First-principles data

Formula  Symmetry  System  measured  Method  Remark  Result
TiO<sub>2</sub>  P3<sub>2</sub>21  +1.5% biaxial strain in the (0001) plane, other dimensions held  unstrained TiO2 (anatase, I41/amd): hole mass = 0.8 m_e  DFT-LDA  -  hole effective mass (harmonic mean over directions) 2.027 m₀
InAl2N3  Cc  +0.75% biaxial strain in the (010) plane  -  LAK  doubtful  hole effective mass (harmonic mean over directions) 0.867 m₀
PbNb2O6  R3  +0.5% biaxial strain in the (0001) plane  -  DFT (PBEsol)  -  hole effective mass (harmonic mean over directions) 2.176 m₀; total energy per atom referenced to zero strain 0.283 meV/atom; mean in-plane normal stress in the tension-positive convention 1.109 GPa
InAlS<sub>3</sub>  R3c  -1% biaxial strain in the (0001) plane  -  DFT (PBEsol)  -  hole effective mass (harmonic mean over directions) 0.633 m₀
YScTa<sub>2</sub>O<sub>8</sub>  P2  +1.5% biaxial strain in the (001) plane, other dimensions held  -  DFT-LDA  doubtful  hole effective mass (harmonic mean over directions) 3.140 m₀
InScN<sub>2</sub>  P3m1  +2% uniaxial strain along [1-100]  -  GLLB-SC  doubtful  hole effective mass (harmonic mean over directions) 0.616 m₀
BaPbTi<sub>2</sub>O<sub>6</sub>  P4/mmm  -  -  rSCAN  doubtful  hole effective mass (harmonic mean over directions) 1.092 m₀
rutile SnO<sub>2</sub>  P4<sub>2</sub>/mnm  +1.5% biaxial strain in the (001) plane  -  LAK  -  hole effective mass (harmonic mean over directions) 1.518 m₀